Simulation summary

## TaO2I in Cmcm
vdW-DF-cx results
theoretical density: 7.43 g/cm³

## TaOs in P4/mmm
r2SCAN results
theoretical density: 19.27 g/cm³
E_coh: 8.34 eV atom⁻¹
N(E_F): 0.798 per eV per atom

## La6InAl in P4/mmm
r²SCAN+rVV10 results
theoretical density: 6.49 g/cm³
E_coh: 4.28 eV atom⁻¹
N(E_F): 1.531 per eV per atom

## Cs2Mo2O7 (cesium dimolybdate) in P2_1/c
r2SCAN results
theoretical density: 4.45 g/cm³
E_coh: 5.19 eV atom⁻¹

## Ba2RuH5 in I4mm
r2SCAN results
theoretical density: 4.90 g/cm³
E_coh: 3.31 eV atom⁻¹
N(E_F): 0.111 per eV per atom

## BaSrBe2Si2 in P-6m2
r2SCAN results
theoretical density: 3.62 g/cm³
E_coh: 3.73 eV atom⁻¹
N(E_F): 0.316 per eV per atom

## HBO2 (metaboric acid) in P2_1
PBEsol results
theoretical density: 2.63 g/cm³
observed: HBO2 (phase not stated): density 2.49 g/cm³

## ScNiP in Pnma
r2SCAN results
theoretical density: 5.39 g/cm³
E_compound − E_competing phases: -68 meV/atom
E_coh: 5.30 eV atom⁻¹
N(E_F): 0.05 per eV per atom

## M′-type samarium tantalate
r2SCAN results
theoretical density: 8.50 g/cm³
E_compound − E_competing phases: -67 meV/atom
observed: SmTaO4 (C2/c): density 8.55 g/cm³ (X-ray diffraction)

## Rb3H2(OH) in Cmc2_1
r²SCAN+rVV10 results
theoretical density: 3.17 g/cm³
E_compound − E_competing phases: 25 meV/atom
E_coh: 2.52 eV atom⁻¹

## LaCuAsI in P-3m1
r2SCAN results
theoretical density: 5.84 g/cm³
E_compound − E_competing phases: 46 meV/atom
E_coh: 4.18 eV atom⁻¹

## zinc-blende magnesium sulfide
r2SCAN results
theoretical density: 2.06 g/cm³
E_compound − E_competing phases: 31 meV/atom
E_coh: 3.98 eV atom⁻¹
observed: MgS (Fm-3m): density 2.68 g/cm³ (pycnometry), cohesive energy 185 kcal/mol (298 K)